compound; symmetry; theory; remark; effective mass of electrons [m0]
GaIn3SeS3; Pm, no. 6; LAK; -; 0.57
PtSnO4; P2/m, no. 10; DFT (PBEsol); -; 3.43
Ca4Na4AsP3; P-43m, no. 215; HLE16; -; 1.59
KLiTlTaSe4; I222; DFT (PBEsol); doubtful; 0.86
Ga2BNP2; Cm; DFT (PBEsol); doubtful: the gap is so narrow that the bands may be inverted; 0.34
GaAlAs2O8; I-4m2, no. 119; DFT (PBEsol); -; 0.26
Lu2B2O4SeS; Cm; DFT (LDA); -; 0.96
RbCsBr2F2; I4mm, no. 107; optPBE-vdW; -; 1.34
Y3LaTe4F4; P2/m, no. 10; DFT (r2SCAN); doubtful; 0.42
Ba2CaS3; Immm; GLLB-SC; doubtful; 0.47
GaInSe2; Cc, no. 9; DFT (r2SCAN); doubtful; 0.26
GeBi4STe6; P-3m1, no. 164; hybrid DFT (HSE06); -; 0.22
Ga4ZnMgO8; R3m, no. 160; r2SCAN+D3(BJ)-ATM; -; 0.27
silver tetraiodozincate; I-4, no. 82; GFN1-xTB (tight binding); -; 0.42
Bi2BaO4; Cmcm, no. 63; HSE12s; -; 0.59
Ga2Al3Sb2As3; Cm, no. 8; DFT (r2SCAN); -; 0.27